Computed values

## LaCuPdSi2 [I4/mmm, no. 139], random solid solution
r²SCAN results
volume: 17.7 Å³/atom

## LaB6 (lanthanum hexaboride) [Pm-3m, no. 221], (111) face, 3 B termination above La
r²SCAN results
surface energy: 1.63 J/m2

## SrMg2MnN4 [Pmn21], (100) surface, ending in half a plane of N over SrMnN2
r²SCAN results
work function: 3.67 eV

## BeZnGe2As4 [I-42m, no. 121], C atom occupying an As lattice site
r²SCAN with HSE06 band edges results
transition level above valence band (0/-1): 0.02 eV
transition level below conduction band (0/-1): 0.44 eV